First-principles data

| formula | case | method | remark | result |
|---|---|---|---|---|
| amorphous Ta2O5 with 4.7 OH/nm² | bis(acetylacetonato)dioxomolybdenum adsorbed, A = 1.27 nm² per cell | transition-state theory on rev-vdW-DF2//r2SCAN+rVV10 | not checked against measurements; one patch of a glass that a learned potential made; the slab has a lower form | Arrhenius desorption activation energy of the intact molecule at 250 °C 1.56 eV; log10 of the rate coefficient for molecular desorption in s⁻¹ at 150 °C 3.1; log10 of the rate coefficient for molecular desorption in s⁻¹ at 250 °C 6.7; log10 of the rate coefficient for molecular desorption in s⁻¹ at 350 °C 9.0; log10 of the rate coefficient for molecular desorption in s⁻¹ at 450 °C 10.8 |
| H-terminated 4H-SiC(0001) (one H per surface Si atom) | bis(ethylcyclopentadienyl)ruthenium adsorbed, A = 0.98 nm² per cell | transition-state theory on rev-vdW-DF2//r2SCAN+rVV10 | not checked against measurements; crowded by its periodic images; on the hexagonally stacked one of this polytype's two terraces | Arrhenius desorption activation energy of the intact molecule at 250 °C 0.52 eV; log10 of the rate coefficient for molecular desorption in s⁻¹ at 150 °C 10.5; log10 of the rate coefficient for molecular desorption in s⁻¹ at 250 °C 11.8; log10 of the rate coefficient for molecular desorption in s⁻¹ at 350 °C 12.6; log10 of the rate coefficient for molecular desorption in s⁻¹ at 450 °C 13.1 |
| amorphous Al2O3 with 7.2 OH/nm² | butylamine adsorbed, A = 1.11 nm² per cell | transition-state theory on ωB97M-V//r2SCAN+rVV10 | not checked against measurements; one patch of a glass that a learned potential made; the slab has a lower form | Arrhenius desorption activation energy of the intact molecule at 250 °C 1.59 eV; log10 of the rate coefficient for molecular desorption in s⁻¹ at 150 °C -0.7; log10 of the rate coefficient for molecular desorption in s⁻¹ at 250 °C 2.9; log10 of the rate coefficient for molecular desorption in s⁻¹ at 350 °C 5.4; log10 of the rate coefficient for molecular desorption in s⁻¹ at 450 °C 7.1 |
| clean TiN(100) | tricarbonyl(trimethylenemethane)ruthenium adsorbed on a full inhibitor layer of butanal (bound by butanal → C4H7O* + ½ H2; 5.6 per nm²), less one molecule per cell,, A = 1.78 nm² per cell | transition-state theory on optB88-vdW//r2SCAN+rVV10 | not checked against measurements; with estimated vibrations | Arrhenius desorption activation energy of the intact molecule at 250 °C 0.53 eV; log10 of the rate coefficient for molecular desorption in s⁻¹ at 150 °C 11.2; log10 of the rate coefficient for molecular desorption in s⁻¹ at 250 °C 12.4 |
| amorphous SiO2 with 4.1 OH/nm² | MoCl5 adsorbed on a full inhibitor layer of 1,3-diisopropylimidazol-2-ylidene (bound by IiPr + H* → C9H17N2*; 0.7 per nm²), A = 1.45 nm² per cell | transition-state theory on HSE06-D3(BJ)//r2SCAN+rVV10 | not checked against measurements; one patch of a glass that a learned potential made; the slab has a lower form; with estimated vibrations | Arrhenius desorption activation energy of the intact molecule at 400 °C 2.36 eV; log10 of the rate coefficient for molecular desorption in s⁻¹ at 250 °C -3.7; log10 of the rate coefficient for molecular desorption in s⁻¹ at 400 °C 1.4; log10 of the rate coefficient for molecular desorption in s⁻¹ at 550 °C 4.6 |
| bare Ru(0001) surface | tricarbonyl(trimethylenemethane)ruthenium adsorbed on a full inhibitor layer of acetylacetone (enol) (bound by Hacac → C5H7O2* + ½ H2; 2.5 per nm²), less one molecule per cell,, A = 1.57 nm² per cell | transition-state theory on r2SCAN+rVV10 | not checked against measurements; it binds more strongly between the inhibitors; with estimated vibrations | Arrhenius desorption activation energy of the intact molecule at 250 °C 0.68 eV; log10 A (s⁻¹), molecular desorption, 250 °C 17.6; log10 of the rate coefficient for molecular desorption in s⁻¹ at 150 °C 9.4; log10 of the rate coefficient for molecular desorption in s⁻¹ at 250 °C 11.0; log10 of the rate coefficient for molecular desorption in s⁻¹ at 350 °C 12.0 |
| amorphous HfO2 with 6.7 OH/nm² | MoO2Cl2 adsorbed on a full inhibitor layer of butanethiol (bound by BuSH + OH* → C4H9S* + H2O; 3.3 per nm²), less one molecule per cell,, A = 1.19 nm² per cell | transition-state theory on HSE06-D3(BJ)//r2SCAN+rVV10 | not checked against measurements; one patch of a glass that a learned potential made; with estimated vibrations | Arrhenius desorption activation energy of the intact molecule at 400 °C 1.35 eV; log10 of the rate coefficient for molecular desorption in s⁻¹ at 250 °C 5.3; log10 of the rate coefficient for molecular desorption in s⁻¹ at 400 °C 8.2; log10 of the rate coefficient for molecular desorption in s⁻¹ at 550 °C 10.0 |
| β-Si3N4(0001) with 6.0 OH/nm² and 6.0 NH/nm² | bis(2,4-dimethylpentadienyl)ruthenium adsorbed, A = 1.50 nm² per cell | transition-state theory on optB88-vdW//r2SCAN+rVV10 | not checked against measurements; the slab has a lower form | Arrhenius desorption activation energy of the intact molecule at 250 °C 0.90 eV; log10 of the rate coefficient for molecular desorption in s⁻¹ at 150 °C 7.0; log10 of the rate coefficient for molecular desorption in s⁻¹ at 250 °C 9.1; log10 of the rate coefficient for molecular desorption in s⁻¹ at 350 °C 10.4; log10 of the rate coefficient for molecular desorption in s⁻¹ at 450 °C 11.4 |
| amorphous TiO2 with 4.1 OH/nm² | H2 adsorbed on a full inhibitor layer of aniline (bound by aniline + OH* → C6H6N* + H2O; 2.7 per nm²), A = 1.46 nm² per cell | transition-state theory on optB88-vdW//r2SCAN+rVV10 | r2SCAN+rVV10 missed its lab check on layers' densities and losses; one patch of a glass that a learned potential made | Arrhenius desorption activation energy of the intact molecule at 250 °C 0.10 eV; log10 of the rate coefficient for molecular desorption in s⁻¹ at 150 °C 12.0; log10 of the rate coefficient for molecular desorption in s⁻¹ at 250 °C 12.3; log10 of the rate coefficient for molecular desorption in s⁻¹ at 350 °C 12.4; log10 of the rate coefficient for molecular desorption in s⁻¹ at 450 °C 12.5 |
| Cu2O(100) with a bridging OH density of 5.6 nm⁻², as a model of the native oxide on Cu | tricarbonyl(1,3-cyclohexadiene)ruthenium adsorbed, A = 1.43 nm² per cell | transition-state theory on r2SCAN+rVV10 | not checked against measurements | Arrhenius desorption activation energy of the intact molecule at 250 °C 0.68 eV; log10 A (s⁻¹), molecular desorption, 250 °C 17.7; log10 of the rate coefficient for molecular desorption in s⁻¹ at 150 °C 9.6; log10 of the rate coefficient for molecular desorption in s⁻¹ at 250 °C 11.2; log10 of the rate coefficient for molecular desorption in s⁻¹ at 350 °C 12.2; log10 of the rate coefficient for molecular desorption in s⁻¹ at 450 °C 12.9 |
| hydroxylated monoclinic ZrO2(-111) with 4.5 bridging OH nm⁻² | bis(ethylcyclopentadienyl)ruthenium adsorbed on a full inhibitor layer of (dimethylamino)trimethylsilane (bound by SiMe3(NMe2) + H* → SiC3H9* + C2H7N; 3.0 per nm²), less one molecule per cell,, A = 1.33 nm² per cell | transition-state theory on optB88-vdW//r2SCAN+rVV10 | not checked against measurements; with estimated vibrations | Arrhenius desorption activation energy of the intact molecule at 250 °C 1.09 eV; log10 of the rate coefficient for molecular desorption in s⁻¹ at 150 °C 5.3; log10 of the rate coefficient for molecular desorption in s⁻¹ at 250 °C 7.8; log10 of the rate coefficient for molecular desorption in s⁻¹ at 350 °C 9.4 |
| Mo native oxide, modeled as a-MoO3 with 4.1 OH/nm² | MoO2Br2 adsorbed, A = 1.46 nm² per cell | transition-state theory on ωB97M-V//r2SCAN+rVV10 | not checked against measurements; one patch of a glass that a learned potential made | Arrhenius desorption activation energy of the intact molecule at 250 °C 0.60 eV; log10 of the rate coefficient for molecular desorption in s⁻¹ at 150 °C 10.6; log10 of the rate coefficient for molecular desorption in s⁻¹ at 250 °C 12.0; log10 of the rate coefficient for molecular desorption in s⁻¹ at 350 °C 12.9 |
| bare W(110) surface | H2O adsorbed on a full inhibitor layer of methanesulfonic acid (bound by MeSO3H → CH3SO3* + ½ H2; 6.1 per nm²), A = 1.48 nm² per cell | transition-state theory on rev-vdW-DF2//r2SCAN+rVV10 | r2SCAN+rVV10 missed its lab check on layers' densities and losses; includes a rearrangement of the surface | Arrhenius desorption activation energy of the intact molecule at 250 °C 1.29 eV; log10 of the rate coefficient for molecular desorption in s⁻¹ at 150 °C 1.2; log10 of the rate coefficient for molecular desorption in s⁻¹ at 250 °C 4.1; log10 of the rate coefficient for molecular desorption in s⁻¹ at 350 °C 6.1; log10 of the rate coefficient for molecular desorption in s⁻¹ at 450 °C 7.5 |
| bare Co(0001) | (dimethylamino)trimethylsilane adsorbed, 0.84 nm² cell | transition-state theory on r2SCAN+rVV10 | - | Arrhenius desorption activation energy of the intact molecule at 250 °C 1.01 eV; log10 A (s⁻¹), molecular desorption, 250 °C 18.4; log10 of the rate coefficient for molecular desorption in s⁻¹ at 150 °C 6.3; log10 of the rate coefficient for molecular desorption in s⁻¹ at 250 °C 8.7; log10 of the rate coefficient for molecular desorption in s⁻¹ at 350 °C 10.2; log10 of the rate coefficient for molecular desorption in s⁻¹ at 450 °C 11.3 |
| native cobalt oxide, modelled as wurtzite CoO(0001) with 5.7 bridging OH/nm² | MoCl5 adsorbed on a full inhibitor layer of acetylacetone (enol) (bound by Hacac + OH* → C5H7O2* + H2O; 2.8 per nm²), A = 1.40 nm² per cell | transition-state theory on optB88-vdW//r2SCAN+rVV10 | not checked against measurements; a surface atom is drawn up, over an unknown barrier; its electronic state is in doubt; this method nearly closes the oxide's gap; with estimated vibrations | Arrhenius desorption activation energy of the intact molecule at 400 °C 3.21 eV; log10 of the rate coefficient for molecular desorption in s⁻¹ at 250 °C -13.3; log10 of the rate coefficient for molecular desorption in s⁻¹ at 400 °C -6.3; log10 of the rate coefficient for molecular desorption in s⁻¹ at 550 °C -2.0 |
| AlN(0001) slab in which three of every four top aluminum atoms carry NH2 and the fourth carries NH3 | bis(tert-butylimido)bis(dimethylamido)molybdenum adsorbed, A = 1.00 nm² per cell | transition-state theory on optB88-vdW//r2SCAN+rVV10 | not checked against measurements; crowded by its periodic images; the polar slab has an unscreened field | Arrhenius desorption activation energy of the intact molecule at 250 °C 1.18 eV; log10 of the rate coefficient for molecular desorption in s⁻¹ at 150 °C 4.8; log10 of the rate coefficient for molecular desorption in s⁻¹ at 250 °C 7.5; log10 of the rate coefficient for molecular desorption in s⁻¹ at 350 °C 9.3; log10 of the rate coefficient for molecular desorption in s⁻¹ at 450 °C 10.6 |